Task: estimate the DFT-r2SCAN result for N on O's site in amorphous InGaZnO4 (charge 0, with N bonded to Ga at 1.92 Å, Zn at 1.94 Å, In at 2.20 Å) (remark: a learned potential made the glass).
Answer: atoms-in-molecules (AIM) charge on that nitrogen atom -1.19 e